Computed values

Ti(CH3)Cl3 on the Si-terminated C49-TiSi2(021) surface (a < c < b) | optB88-vdW//rev-vdW-DF2 (remark: the same calculation in rev-vdW-DF2 missed its lab check on binding energies) | harmonic free energy of adsorption at 10 Pa (200 °C) 0.65 eV | harmonic free energy of adsorption at 10 Pa (300 °C) 0.89 eV | harmonic free energy of adsorption at 10 Pa (400 °C) 1.13 eV
adsorbed Al(CH3)F2 on Rh(211) | RPBE//rev-vdW-DF2 (remark: the same calculation in rev-vdW-DF2 missed its lab check on binding energies; some starts fell apart, so it may be short-lived) | harmonic free energy of adsorption at 10 Pa (200 °C) 0.24 eV | harmonic free energy of adsorption at 10 Pa (300 °C) 0.49 eV | harmonic free energy of adsorption at 10 Pa (400 °C) 0.75 eV
single-atom F adsorbate on the mixed Al+Rh termination of RhAl(110) | rev-vdW-DF2 (remark: this method missed its lab check on binding energies) | harmonic free energy of adsorption at 10 Pa (200 °C) -3.77 eV | harmonic free energy of adsorption at 10 Pa (300 °C) -3.58 eV | harmonic free energy of adsorption at 10 Pa (400 °C) -3.38 eV
adsorbed BCl3 on Mo(110) | optB88-vdW//rev-vdW-DF2 (remark: the same calculation in rev-vdW-DF2 missed its lab check on binding energies) | harmonic free energy of adsorption at 10 Pa (200 °C) -0.85 eV | harmonic free energy of adsorption at 10 Pa (300 °C) -0.60 eV | harmonic free energy of adsorption at 10 Pa (400 °C) -0.36 eV
adsorbed CH3CHO on Ru(0001) | optB88-vdW//rev-vdW-DF2 (remark: the same calculation in rev-vdW-DF2 missed its lab check on binding energies) | harmonic free energy of adsorption at 10 Pa (200 °C) 0.13 eV | harmonic free energy of adsorption at 10 Pa (300 °C) 0.40 eV | harmonic free energy of adsorption at 10 Pa (400 °C) 0.67 eV
AlH(CH3)Br* on Al/Sc-terminated Al3Sc(111) | RPBE//rev-vdW-DF2 (remark: the same calculation in rev-vdW-DF2 missed its lab check on binding energies; some starts fell apart, so it may be short-lived) | harmonic free energy of adsorption at 10 Pa (200 °C) 0.27 eV | harmonic free energy of adsorption at 10 Pa (300 °C) 0.53 eV | harmonic free energy of adsorption at 10 Pa (400 °C) 0.79 eV
SiBr3CH3 adsorbate on TaSi2(10-12), Si-terminated | optB88-vdW//rev-vdW-DF2 (remark: the same calculation in rev-vdW-DF2 missed its lab check on binding energies) | harmonic free energy of adsorption at 10 Pa (200 °C) 0.66 eV | harmonic free energy of adsorption at 10 Pa (300 °C) 0.92 eV | harmonic free energy of adsorption at 10 Pa (400 °C) 1.17 eV
adsorbed cyclic C(CHCH3)CHCHCHCH on the IrAl(110) surface exposing both Al and Ir | RPBE//rev-vdW-DF2 (remark: the same calculation in rev-vdW-DF2 missed its lab check on binding energies) | harmonic free energy of adsorption at 10 Pa (200 °C) 0.59 eV | harmonic free energy of adsorption at 10 Pa (300 °C) 0.89 eV | harmonic free energy of adsorption at 10 Pa (400 °C) 1.18 eV
ZrI4 adsorbed on Si-terminated ZrSi2(021) (axes c < a < b) | optB88-vdW//rev-vdW-DF2 (remark: the same calculation in rev-vdW-DF2 missed its lab check on binding energies; some starts fell apart, so it may be short-lived) | harmonic free energy of adsorption at 10 Pa (200 °C) -0.86 eV | harmonic free energy of adsorption at 10 Pa (300 °C) -0.59 eV | harmonic free energy of adsorption at 10 Pa (400 °C) -0.31 eV
fluorine adatom on the (0001) surface of cobalt | RPBE//rev-vdW-DF2 (remark: the same calculation in rev-vdW-DF2 missed its lab check on binding energies) | harmonic free energy of adsorption at 10 Pa (200 °C) -2.85 eV | harmonic free energy of adsorption at 10 Pa (300 °C) -2.64 eV | harmonic free energy of adsorption at 10 Pa (400 °C) -2.43 eV
Al(EtCp)Cl2 adsorbed on Al/Co-terminated CoAl(110) | RPBE//rev-vdW-DF2 (remark: the same calculation in rev-vdW-DF2 missed its lab check on binding energies) | harmonic free energy of adsorption at 10 Pa (200 °C) 0.35 eV | harmonic free energy of adsorption at 10 Pa (300 °C) 0.67 eV | harmonic free energy of adsorption at 10 Pa (400 °C) 0.97 eV
SiH2F2 adsorbed on Ru/Si-terminated CsCl-type RuSi(110) | RPBE//rev-vdW-DF2 (remark: the same calculation in rev-vdW-DF2 missed its lab check on binding energies; some starts fell apart, so it may be short-lived) | harmonic free energy of adsorption at 10 Pa (200 °C) 0.29 eV | harmonic free energy of adsorption at 10 Pa (300 °C) 0.54 eV | harmonic free energy of adsorption at 10 Pa (400 °C) 0.79 eV
O2 adsorbed on Si-terminated IrSi(011) (axes b < a < c) | RPBE//rev-vdW-DF2 (remark: the same calculation in rev-vdW-DF2 missed its lab check on binding energies; some starts fell apart, so it may be short-lived) | harmonic free energy of adsorption at 10 Pa (200 °C) -0.46 eV | harmonic free energy of adsorption at 10 Pa (300 °C) -0.21 eV | harmonic free energy of adsorption at 10 Pa (400 °C) 0.03 eV
HI adsorbate on γ-phase TiAl(110) with Al termination | r2SCAN+rVV10//rev-vdW-DF2 (remark: the same calculation in rev-vdW-DF2 missed its lab check on binding energies; the slab's lower magnetic state isn't used) | harmonic free energy of adsorption at 10 Pa (200 °C) 0.76 eV | harmonic free energy of adsorption at 10 Pa (300 °C) 0.97 eV | harmonic free energy of adsorption at 10 Pa (400 °C) 1.18 eV
SiH3F(ads) on Si-terminated WSi2(112), tetragonal phase | rev-vdW-DF2 (remark: this method missed its lab check on binding energies) | harmonic free energy of adsorption at 10 Pa (200 °C) 0.77 eV | harmonic free energy of adsorption at 10 Pa (300 °C) 0.97 eV | harmonic free energy of adsorption at 10 Pa (400 °C) 1.17 eV
Al(CH3)ClI adsorbate on Al3Ta(110), Al-terminated | r2SCAN+rVV10//rev-vdW-DF2 (remark: the same calculation in rev-vdW-DF2 missed its lab check on binding energies) | harmonic free energy of adsorption at 10 Pa (200 °C) -0.85 eV | harmonic free energy of adsorption at 10 Pa (300 °C) -0.58 eV | harmonic free energy of adsorption at 10 Pa (400 °C) -0.30 eV
C2H4 adsorbate on a Sc/Si-terminated ScSi(010) slab (bulk axes c < a < b) | RPBE//rev-vdW-DF2 (remark: the same calculation in rev-vdW-DF2 missed its lab check on binding energies) | harmonic free energy of adsorption at 10 Pa (200 °C) 0.78 eV | harmonic free energy of adsorption at 10 Pa (300 °C) 1.02 eV | harmonic free energy of adsorption at 10 Pa (400 °C) 1.25 eV
NH3/TiSi(210) (Si termination, lattice parameters b < c < a) | RPBE//rev-vdW-DF2 (remark: the same calculation in rev-vdW-DF2 missed its lab check on binding energies) | harmonic free energy of adsorption at 10 Pa (200 °C) 0.36 eV | harmonic free energy of adsorption at 10 Pa (300 °C) 0.58 eV | harmonic free energy of adsorption at 10 Pa (400 °C) 0.79 eV
CH3 adsorbed on Co/Si-terminated CoSi(100) | r2SCAN+rVV10//rev-vdW-DF2 (remark: the same calculation in rev-vdW-DF2 missed its lab check on binding energies; the slab's lower magnetic state isn't used) | harmonic free energy of adsorption at 10 Pa (200 °C) -1.00 eV | harmonic free energy of adsorption at 10 Pa (300 °C) -0.75 eV | harmonic free energy of adsorption at 10 Pa (400 °C) -0.51 eV
Al(N(CH3)2)2Cl adsorbed on Al-terminated θ-CuAl2(001) | RPBE//rev-vdW-DF2 (remark: the same calculation in rev-vdW-DF2 missed its lab check on binding energies) | harmonic free energy of adsorption at 10 Pa (200 °C) 0.28 eV | harmonic free energy of adsorption at 10 Pa (300 °C) 0.60 eV | harmonic free energy of adsorption at 10 Pa (400 °C) 0.91 eV
Ni(iPr-dad)2 adsorbed on Al/Ni-terminated NiAl(110), iPr-dad: 1,4-diisopropyl-1,4-diazabutadiene | rev-vdW-DF2 (remark: this method missed its lab check on binding energies) | harmonic free energy of adsorption at 10 Pa (200 °C) 0.29 eV | harmonic free energy of adsorption at 10 Pa (300 °C) 0.59 eV | harmonic free energy of adsorption at 10 Pa (400 °C) 0.88 eV
adsorbed SiH2(CH3)2 on Cu(111) | rev-vdW-DF2 (remark: this method missed its lab check on binding energies) | harmonic free energy of adsorption at 10 Pa (200 °C) 0.64 eV | harmonic free energy of adsorption at 10 Pa (300 °C) 0.87 eV | harmonic free energy of adsorption at 10 Pa (400 °C) 1.10 eV
Al(CH3)3 adsorbate on Al3Ti(110), Al-terminated | rev-vdW-DF2 (remark: this method missed its lab check on binding energies; some starts fell apart, so it may be short-lived) | harmonic free energy of adsorption at 10 Pa (200 °C) 0.45 eV | harmonic free energy of adsorption at 10 Pa (300 °C) 0.73 eV | harmonic free energy of adsorption at 10 Pa (400 °C) 1.01 eV
adsorbed SiBr2(CH3)2 on W(110) | rev-vdW-DF2 (remark: this method missed its lab check on binding energies) | harmonic free energy of adsorption at 10 Pa (200 °C) 0.37 eV | harmonic free energy of adsorption at 10 Pa (300 °C) 0.62 eV | harmonic free energy of adsorption at 10 Pa (400 °C) 0.87 eV
cyclic CH2CH2CH2CH2CH2CH2 adsorbed on the Si-terminated (10-11) surface of hexagonal MoSi2 | r2SCAN+rVV10//rev-vdW-DF2 (remark: the same calculation in rev-vdW-DF2 missed its lab check on binding energies) | harmonic free energy of adsorption at 10 Pa (200 °C) 0.63 eV | harmonic free energy of adsorption at 10 Pa (300 °C) 0.85 eV | harmonic free energy of adsorption at 10 Pa (400 °C) 1.06 eV
O3 adsorbed on Ir(111) | rev-vdW-DF2 (remark: this method missed its lab check on binding energies; some starts fell apart, so it may be short-lived) | harmonic free energy of adsorption at 10 Pa (200 °C) -1.45 eV | harmonic free energy of adsorption at 10 Pa (300 °C) -1.21 eV | harmonic free energy of adsorption at 10 Pa (400 °C) -0.96 eV
CH3CH(CH3)NH2 adsorbed on Ni/Si-terminated NiSi(111) | optB88-vdW//rev-vdW-DF2 (remark: the same calculation in rev-vdW-DF2 missed its lab check on binding energies) | harmonic free energy of adsorption at 10 Pa (200 °C) -0.27 eV | harmonic free energy of adsorption at 10 Pa (300 °C) -0.01 eV | harmonic free energy of adsorption at 10 Pa (400 °C) 0.25 eV
adsorbed SiCl3I on the Si-terminated (011) facet of PtSi (axes chosen so that b < a < c) | r2SCAN+rVV10//rev-vdW-DF2 (remark: the same calculation in rev-vdW-DF2 missed its lab check on binding energies) | harmonic free energy of adsorption at 10 Pa (200 °C) 0.75 eV | harmonic free energy of adsorption at 10 Pa (300 °C) 1.00 eV | harmonic free energy of adsorption at 10 Pa (400 °C) 1.25 eV
CH3OH adsorbate on CoSi2(111), Si-terminated | r2SCAN+rVV10//rev-vdW-DF2 (remark: the same calculation in rev-vdW-DF2 missed its lab check on binding energies) | harmonic free energy of adsorption at 10 Pa (200 °C) 0.48 eV | harmonic free energy of adsorption at 10 Pa (300 °C) 0.72 eV | harmonic free energy of adsorption at 10 Pa (400 °C) 0.94 eV
CpH adsorbed on Pt(111) | optB88-vdW//rev-vdW-DF2 (remark: the same calculation in rev-vdW-DF2 missed its lab check on binding energies) | harmonic free energy of adsorption at 10 Pa (200 °C) -0.81 eV | harmonic free energy of adsorption at 10 Pa (300 °C) -0.51 eV | harmonic free energy of adsorption at 10 Pa (400 °C) -0.22 eV